| formula | symmetry | system | method | remark | result |
|---|---|---|---|---|---|
| fluorite-type AuIn$_{2}$ | - | substitutional mercury impurity at the indium site, 1 of 16 replaced | BEEF-vdW | - | ΔE$_{sub}$ 0.5 eV |
| MnCu3Al4 | P4/mmm | (110) surface, 4.1 Å film | HISS | doubtful: it includes the strain energy of another functional's geometry | surface energy σ 1.0 J/m^2 |
| (001) Zr$_{5}$Se$_{4}$ surface | I4/m | 5.4 Å thick layer | r2SCAN | - | average nearest-neighbour interatomic distance 2.692 Å; slab thickness d between the centres of the outermost atoms 3.775 Å; smallest interatomic separation 2.658 Å |
| (11$\bar{2}$0) CoAuIn$_{3}$ surface | P3m1 | 6.7 Å thick layer | optB88-vdW | - | electronic DOS in a window of about ±0.2 eV centered on the Fermi energy 0.653 states/eV per atom |